DFT results

Within HSE06-D3(BJ)//r2SCAN+rVV10, the etch step (*O)2SiF2 + COF2(g) → (*O)SiF3 + *OCOF (COF2 breaking the Si-O back bond; once the site has reacted with 1 HF) on amorphous SiO2 with 4.1 OH per nm² (at the Si that starts bonded to F at 1.57, F at 1.58, O at 1.59 and O at 1.61 Å, whose 1.61 Å bond breaks, 1.45 nm² cell) (remark: r2SCAN+rVV10 missed its lab check on barriers; one patch of a glass that a learned potential made; one site of one small amorphous model; the surface is metastable, as it has a lower form) is found to have an intrinsic activation barrier (referenced to the adsorbed reactants) of 2.10 eV, a ΔE‡ measured from the separated reactants of 1.57 eV and an activation energy of the reverse reaction of 2.07 eV.
The reaction Si2H6(g) → Si2H5* + H* (dissociative adsorption) at the two atoms of the upper terrace's last dimer (bare Si and bare Si) on otherwise hydrogen-covered silicon (001)-(2×1) surface with SB steps in the rebonded configuration (4.73 nm² cell) was studied in HSE06-D3(BJ)//r2SCAN+rVV10 (remark: r2SCAN+rVV10 missed its lab check on barriers; a bare dimer is flat rather than buckled in some state), where its transition-state energy relative to the adsorbed state equals 0.14 eV, its apparent barrier referenced to separated reactants equals -0.41 eV, its reverse reaction barrier equals 2.13 eV and its overall activation energy, largest rise from any state to a later one equals 0.14 eV.
Within RPBE//r2SCAN+rVV10, the ligand transfer F* + HCl → Cl* + HF, which hands Cl to a top Si atom (originally bonded to 3 N and 1 F) on F/NH-terminated β-Si$_3$N$_4$(0001) (6.0 F/nm², 6.0 NH/nm²) (1.50 nm² cell) (remark: r2SCAN+rVV10 missed its lab check on barriers) is found to have a ΔE‡ relative to the adsorbed state of 2.17 eV, an energy of the TS referenced to the separated reactants of 2.26 eV, a backward barrier from the adsorbed product state of 1.49 eV and an effective barrier including desorption, defined as the largest rise from any state to a later state of 2.26 eV.
The reaction SiH2Cl* → SiHCl* + H* (decomposition of an adsorbed fragment; the group's H moves to a surface Si atom that is two bonds from its site, and its Si atom bonds to a surface Ge atom that is two bonds from its site) at the two atoms of one dimer (Si-SiH2Cl and Si-Cl) on otherwise clean Si$_{0.5}$Ge$_{0.5}$(001)-(2×1) coherently strained to Si (−2.0% strain) (2.36 nm² cell) was studied in rev-vdW-DF2//r2SCAN+rVV10 (remark: r2SCAN+rVV10 missed its lab check on barriers; a state with two lone dangling bonds may have a lower, spin-polarized form; one random arrangement of the alloy; the saddle may be that of another motion), where its reaction barrier equals 0.62 eV and its reverse reaction barrier equals 0.59 eV.
The reaction H2O(g) → OH* + H* (dissociative adsorption) at neighbouring atoms of two dimers in one row (bare Ge and bare Ge) on bare germanium (001) wafer surface, 2×1 reconstructed (2.56 nm² cell) was studied in r2SCAN+rVV10 (remark: this method missed its lab check on barriers), where its transition-state energy relative to the adsorbed state equals 0.77 eV, its apparent barrier referenced to separated reactants equals 0.13 eV and its reverse reaction barrier equals 1.19 eV.